isolated neutral La–Re atom pair, lowest electronic state found, spin-unrestricted by scalar-relativistic MP2 (remark: less sure, as one determinant describes the pair poorly; unlike r2SCAN's) => number of excess majority-spin electrons at a distance of 2.2 Å 0.00